Simulation summary

When GaAg10Mg6 in #162 is calculated with r2SCAN, the mean Bader charge on magnesium atoms is 1.56 e, the mean Bader charge on silver atoms is -0.86 e and the mean Bader charge on gallium atoms is -0.70 e.

When InRb2Br5 in #107 is calculated with r2SCAN+rVV10, the mean Bader charge on rubidium atoms is 0.88 e, the mean Bader charge on indium atoms is 1.46 e and the mean Bader charge on bromine atoms is -0.64 e.

When Pt7Ni4Ti in #2 is calculated with r2SCAN, the mean Bader charge on titanium atoms is 1.66 e, the mean Bader charge on nickel atoms is 0.37 e and the mean Bader charge on platinum atoms is -0.45 e.

We ran r2SCAN+U on CrFe2O5 in #63 and found that its mean Bader charge on iron atoms is 1.93 e, its mean Bader charge on chromium atoms is 2.10 e and its mean Bader charge on oxygen atoms is -1.19 e.

When TmNiGa4 in Cmcm is calculated with r2SCAN, the mean Bader charge on thulium atoms is 1.56 e, the mean Bader charge on nickel atoms is -0.77 e and the mean Bader charge on gallium atoms is -0.20 e.

When TiRb2Cl5F in #107 is calculated with r2SCAN+rVV10, the mean Bader charge on rubidium atoms is 0.88 e, the mean Bader charge on titanium atoms is 2.20 e, the mean Bader charge on chlorine atoms is -0.66 e and the mean Bader charge on fluorine atoms is -0.67 e.

We ran r2SCAN+rVV10 on Bi4MgLa2 in #115 and found that its mean Bader charge on lanthanum atoms is 1.49 e, its mean Bader charge on magnesium atoms is 1.45 e and its mean Bader charge on bismuth atoms is -1.11 e.

We ran r2SCAN+rVV10 on C32H20Cl4Cu2N2O8 in C2/m and found that its mean Bader charge on nitrogen atoms is -1.30 e, its mean Bader charge on hydrogen atoms is 0.10 e, its mean Bader charge on copper atoms is 1.20 e, its mean Bader charge on carbon atoms is 0.28 e, its mean Bader charge on oxygen atoms is -1.21 e and its mean Bader charge on chlorine atoms is -0.25 e.

We ran r2SCAN on Sc2InAl2 in Cmmm and found that its mean Bader charge on scandium atoms is 1.33 e, its mean Bader charge on indium atoms is -1.22 e and its mean Bader charge on aluminum atoms is -0.72 e.

We ran r2SCAN on MgCu4 in I4/m and found that its mean Bader charge on magnesium atoms is 1.59 e and its mean Bader charge on copper atoms is -0.40 e.

When Ca2PO4Cl in #57 is calculated with r2SCAN, the mean Bader charge on calcium atoms is 1.65 e, the mean Bader charge on phosphorus atoms is 3.87 e, the mean Bader charge on oxygen atoms is -1.59 e and the mean Bader charge on chlorine atoms is -0.81 e.

When CrCuO3 in #2 is calculated with r2SCAN+U, the mean Bader charge on copper atoms is 1.21 e, the mean Bader charge on chromium atoms is 2.05 e and the mean Bader charge on oxygen atoms is -1.09 e.